Al2Co4Nb3Ni2Ti in Cm, no. 8 | SG4 (remark: doubtful: the cell and its end members may not have kept one structure) | ΔE_mix vs. Cmmm Ti2Co2NiAl and Cmmm Nb2Co2NiAl: 15.56 meV/atom